## CuAu-ordered InAlAs2 in P-4m2, As on Al's site
r²SCAN+rVV10 with HSE06 band edges results
zero-phonon transition energy for electron capture by the q = +1 defect: 0.85 eV
relaxation energy E_rel (electron capture, initial charge +1): 0.17 eV
mean phonon energy ħω for electron capture at q = +1: 27 meV
lower bound on the Huang–Rhys factor S for electron capture in charge state +1: 6.3
classical nonradiative multiphonon (NMP) barrier for electron capture in charge state +1: 0.69 eV
free-to-bound emission peak (radiative electron capture, initial q = +1): 0.68 eV

## ZnTa2O6 in Pbcn, Ta and Zn on each other's sites, charge: 0
r²SCAN results
site-exchange energy for two neighboring atoms: 0.58 eV

## ordered Hg₀.₇₅Cd₀.₂₅S in I-42m, no. 121, manganese incorporated on the cadmium sublattice (Mn_Cd)
r²SCAN+rVV10 with HSE06 band edges results
donor level (1+/0) above Ev: 0.12 eV
donor level (1+/0) below Ec: 0.70 eV

## C₁₀H₁₂Br₁₀S₈ in P-1, no. 2, (001) slab, H-terminated, with H and C beneath
r²SCAN+rVV10 results
directionally averaged tensile surface stress: 0.0 N/m